1. Bi2Sb2SeS3Te2 in Pm: PBE+D3(BJ) (remark: doubtful) hole mass (harmonic mean over directions) 0.383 m_e